Simulation summary

When an In atom (neighbours O at 2.05, 2.07, 2.08, 2.15 and 2.44 Å; nearest metal Zn at 3.00 Å; 4.94 Å from the defect) at an O vacancy (charge +1; the missing O was bonded to 1 In, 1 Ga and 1 Zn; nearest metals Ga at 1.7 Å, Zn at 1.9 Å, In at 2.3 Å, Ga at 2.8 Å and Ga at 3.3 Å) in low-density non-crystalline InGaZnO4 (mass density 5.53 g/cm³) is calculated with r2SCAN meta-GGA (remark: a learned potential made the glass; this form is never the stable one in HSE06), the s-orbital spin population in the atom's PAW sphere is 0.003 electrons, the p-projected spin density integrated over the atomic PAW sphere is 0.004 electrons and the on-site d spin population (PAW sphere) is 0.001 electrons.